Calculated properties

Q: What does HSE06 hybrid DFT give for Zr5Sb3 [P63/mcm]?
A: The electronic DOS in a window of about ±0.4 eV centered on the Fermi energy is 0.695 states/eV per atom.

Task: estimate the DFT (PBEsol) result for an indium atom occupying a germanium lattice site (In_Ge) in Mn2CoGe [P4/mmm] (1 in 8).
Answer: electronic DOS in a window of about ±0.4 eV centered on the Fermi energy 0.950 states/eV per atom, spin polarisation of the electronic states near the Fermi level -5.44 %, net magnetic moment of the simulation cell (spin only) 41.9 Bohr magnetons and largest local spin magnetic moment μ_spin 2.322 Bohr magnetons

Q: What does DFT (PBEsol) give for MnPd [P4/mmm] (remark: not the ground state)?
A: The electronic DOS in a window of about ±0.4 eV centered on the Fermi energy is 0.554 states/eV per atom, the spin polarisation of the electronic states near the Fermi level is -45.02 %, the largest local spin magnetic moment μ_spin is 3.848 Bohr magnetons, the magnetocrystalline anisotropy energy (MAE, easy axis positive) is 0.001 meV/atom, the magnetocrystalline anisotropy energy density (positive for an easy axis) is 0.010 MJ/m³ and the orbital moment of the most magnetic element is 0.009 Bohr magnetons.
Experimentally, MnPd (CuAuI type, P4/mmm) has an ordered moment of 4.4 μB (for Mn, 298 K, neutron diffraction).

Task: estimate the HSE03+SOC result for a phosphorus atom occupying a nitrogen lattice site (P_N) (site 1 of 4) in TiNbW4N6 [Pmm2] (1 in 12).
Answer: electronic DOS in a window of about ±0.4 eV centered on the Fermi energy 0.353 states/eV per atom

Q: What does r2SCAN meta-GGA give for Ag8PdZnAl2 [P4mm] (middle pair)?
A: The d_min(Pd–Pd) is 3.952 Å.

Q: What does DFT (PBEsol) give for a neutral arsenic vacancy defect (Vac_As) (next to 3 Hf and 3 Zr) in Hf3ZrSb2As2 [P3m1] (32-atom cell)?
A: The electronic DOS in a window of about ±0.4 eV centered on the Fermi energy is 0.463 states/eV per atom.

Task: estimate the DFT (PBEsol) result for a slab model of the (001) surface of HfCrP (about 8 Å thick, with Fe for the outermost Hf) (remark: doubtful).
Answer: electronic DOS in a window of about ±0.2 eV centered on the Fermi energy 0.988 states/eV per atom, spin polarisation of the electronic states near the Fermi level -18.39 % and largest local spin magnetic moment μ_spin 2.284 Bohr magnetons

Task: estimate the rVV10 result for TaPt3S4Se4 [P3m1].
Answer: electronic DOS in a window of about ±0.4 eV centered on the Fermi energy 0.274 states/eV per atom